crystal, space group, case, theory, remark, result
"O_i near the amorphous SiO2/amorphous InGaZnO4 interface, model 2", -, "within the a-InGaZnO4 film, 4.0 Å away from interface no. 2, (2 In, 1 Zn)-coordinated at net charge +2, (2 In, 1 Zn)-coordinated at net charge -2", DFT-r2SCAN, one site in one model; the glass itself may hold the carrier; the defect moves or rebonds away from this site; not converged with the cell's size; the same calculation in HSE06 missed its lab check, Fermi level above the amorphous InGaZnO4 VBM at which charge states 0 and -2 have equal formation energy 0.96 eV
α-cristobalite SiO2(101) surface with 4.9 single silanol groups per nm², -, "surface O atom (bonded to H and Si, and to Sc of the adsorbate; 0.2 Å above the adsorbate-free surface's top heavy atom) beside intact adsorbed Sc(MeCp)3, coverage = 0.61/nm2", r²SCAN+rVV10, "partly dissociated, with a bond stretched by over 18%", internuclear distance of the oxygen-hydrogen bond 0.97 Å; internuclear distance of the oxygen-silicon bond 1.65 Å; oxygen–scandium bond distance to the adsorbate 2.34 Å
cubic niobium carbide (NbC), "Fm-3m, No. 225", "germanium impurity atoms dissolved, chemical-potential range limited by precipitation of the pure elements or by vacancies forming spontaneously, without other compounds as competing phases", optB86b-vdW on r²SCAN geometries, the same calculation in r2SCAN missed its lab check; this route is in doubt, "Q (V_Nb mechanism, equilibrium, Nb-rich, from the most stable site) 7.84 eV; activation energy for C-vacancy-mediated diffusion at equilibrium under Nb-rich conditions, referenced to the most stable site 3.37 eV; activation energy for Nb-vacancy-mediated diffusion at equilibrium under C-rich conditions, referenced to the most stable site 7.71 eV; Q (V_C mechanism, equilibrium, C-rich, from the most stable site) 3.75 eV"
monoclinic HfO2, P21/c, "C on O's site next to Sn on Hf's site, charge +1, spin 1/2, on the O site with 3 Hf at a mean 2.08 Å, about C1 symmetry, nucleus: O with 1 C at 1.41 Å and 2 Hf at 2.13 to 2.22 Å, 1.41 Å from the atom with the most spin", DD-PBE0 on HSE06 geometries, this charge is never the stable one, a_iso(¹⁷O) -6.39 MHz; A_dip(¹⁷O) (A∥ = A_iso + 2A_dip) -13.2 MHz; Voronoi atomic spin population ρ 0.082 electrons
rhombohedral YOF, R-3m, interstitial Au, r²SCAN with HSE06 band edges, "a lower state may be missing; spin-orbit coupling matters here, and is left out; less sure for a partly filled d or f shell; an unsure finite-size correction; the carriers may be the host's own; a charge may not be stable; the host's gap may be too narrow", charge-state transition level (4+/3+) referenced to the VBM 0.48 eV; charge-state transition level (4+/3+) under the CBM 6.16 eV
CNH(ads) → NH(ads) + C(ads) on mixed-terminated (Si/Ti) Ti5Si3(0001), -, -, optB88-vdW//rev-vdW-DF2, the same calculation in rev-vdW-DF2 missed its lab check; the program warned about an electronic state; an adsorbed atom has sunk below the surface; no saddle was found on the path, "forward barrier on the proposed reaction coordinate, measured from the adsorbed reactant 0.01 eV"
amorphous gallium-zinc oxide (1:1 Ga:Zn), -, "Zn atom (with a share of the trapped electrons; neighbours O at 1.95 and 2.10 Å; nearest metal Zn at 2.48 Å; 1.43 Å from the defect) at an O vacancy (charge 0; the missing O was bonded to 1 Ga and 3 Zn; nearest metals Zn at 1.4 Å, Zn at 1.8 Å, Zn at 2.1 Å, Ga at 2.2 Å and Ga at 3.5 Å)", r²SCAN ΔSCF, not checked against measurements; a learned potential made the glass, Zn 2p core-level binding energy shift relative to the Zn average in the defect-free film 0.10 eV
beta-Ga2O3, C2/m, "Cl on O's site next to Fe on Ga's site, charge +1, spin 5/2, on the O site with 3 Ga at a mean 1.91 Å and the Ga site with 6 O at a mean 2.00 Å, about C1 symmetry, nucleus: O with 2 Ga at 1.84 to 1.85 Å and 1 Fe at 1.93 Å, 1.93 Å from the atom with the most spin", DD-PBE0 on HSE06 geometries, -, a_iso(¹⁷O) -15.6 MHz; A_dip(¹⁷O) (A∥ = A_iso + 2A_dip) 1.75 MHz; ¹⁷O NQCC 5.72 MHz; Voronoi atomic spin population ρ 0.127 electrons